compound & symmetry & functional & heat of formation [eV/atom] & expt. \\
\hline
A-type neodymium(III) oxide & - & SevenNet-0 (machine-learned potential) & -3.37 & formation enthalpy -438 kcal/mol \\
ZrTa4C5 & R-3m & PET-OMAD-S (machine-learned potential) & -0.77 & - \\
La-Bi compound LaBi$_2$ & Cmce & PET-MAD-S 1.6 (machine-learned potential) & -0.87 & - \\
PtSe & P42/mmc & MACE-MPA-0 (machine-learned potential) & -0.29 & - \\